DFT results

hydroxylated α-cristobalite SiO₂(101) (single silanols, 4.9 OH/nm²), band of the O-H stretch of weakly hydrogen-bonded OH bonded to Si (the lower in wavenumber of 2 such; one mode per cell) at the reacting site before the step Hf-O-H* + TiCl4 → Hf-O-TiCl3* + HCl (earlier: HfCl4 binds at O-H and loses Cl as HCl, then H2O replaces the grafted group's Cl with OH, releasing HCl (three times)), 1.6 nm² cell / rev-vdW-DF2 / mean length of the stretching bonds 0.981 Å